First-principles data

Calculations on H transfer from adsorbed CH3CH2I to the surface, leaving adsorbed CH2CH2I, on Ru(0001) already bearing 1.9 MeCp ligands per square nanometer (periodic surface cell of 1.59 square nanometres) with harmonic transition-state theory on rev-vdW-DF2 (remark: this method missed its lab check on clean surfaces' barriers; any barrier to entering the layer is left out; the saddle is mainly another motion than the bond's breaking; further bonds break past the saddle) yield a log10 of the reaction probability per collision from the gas (300 °C, if the layer doesn't block it) of 0.0.